Simulation summary

formula  space group  system  method  remark  result
tetragonal YCuAsP  P4/nmm, no. 129  -  PBEsol  -  density of states within about 0.4 eV of the Fermi level 0.197 states/eV per atom
tetragonal Zr2Au  I4/mmm, no. 139  (100) slab, 6.6 Å film  PBE  -  work function 3.54 eV
trigonal Sn3SeTe2  P-3m1, no. 164  (11-20) slab, 4.5 Å film  r2SCAN  -  ionization potential 4.90 eV
tetragonal PdAu2  I4/mmm, no. 139  (001) slab, 5.9 Å film  PBEsol  doubtful: it includes the strain energy of another functional's geometry  surface energy 1.30 J/m²